Calculated properties

HSE06 hybrid DFT run on monoclinic BaO5Sr4 [C2/m] finished: calculated least direct gap = 4.44 eV
HSE06 hybrid DFT run on orthorhombic BaS4Y2 [Pnma] finished: calculated least direct gap = 2.65 eV, calculated band gap with spin-orbit coupling = 2.64 eV
HSE06 hybrid DFT run on cubic Ga3InSb4 [P-43m] finished: calculated least direct gap = 0.53 eV [experiment: Ga0.75In0.25Sb (alloy, F-43m): band gap = 0.5 eV (polycrystal, 300 K, electrical and optical)]
HSE06 hybrid DFT run on La3CdAlS7 [P63] finished: calculated least direct gap = 3.43 eV, calculated band gap with spin-orbit coupling = 3.32 eV
r2SCAN meta-GGA run on rhombohedral perovskite AlBiO3 finished: calculated least direct gap = 3.50 eV
HSE06 hybrid DFT run on tetragonal Ba4O10Zr3 [I4/mmm] finished: calculated least direct gap = 4.90 eV
HSE06 hybrid DFT run on Sr3Sb2Te2S4 [R-3m] finished: calculated least direct gap = 1.39 eV, calculated band gap with spin-orbit coupling = 1.16 eV
HSE06 hybrid DFT run on monoclinic MoP8S16Se7Zn8 [Cm] finished: calculated least direct gap = 1.56 eV